Calculated properties

cubic Lu₂Co₂O₇ in Fd3̄m
functional: DFT-r2SCAN
shear elastic modulus: 100 GPa
elastic modulus: 260 GPa

triclinic Sr₃Ru₂O₉ in P1̄
functional: DFT-r2SCAN
shear elastic modulus: 30 GPa
elastic modulus: 77 GPa

monoclinic Cu₂GeSe₂S in Cc
functional: r²SCAN+rVV10
shear elastic modulus: 32 GPa
elastic modulus: 83 GPa

tetragonal PbAc₄Se₃ in I4/mmm
functional: r²SCAN+rVV10
shear elastic modulus: 32 GPa
elastic modulus: 82 GPa

Heusler LuPd₂In
functional: DFT-r2SCAN
shear elastic modulus: 42 GPa
elastic modulus: 113 GPa

ScAl2B6 in P6/mmm
functional: DFT-r2SCAN
shear elastic modulus: 109 GPa
elastic modulus: 277 GPa

Mn4Fe3Al in Fmmm
functional: DFT-r2SCAN
shear elastic modulus: 75 GPa
elastic modulus: 187 GPa

orthorhombic C₂ONSF in Pca2₁
functional: r²SCAN+rVV10
shear elastic modulus: 5 GPa
elastic modulus: 14 GPa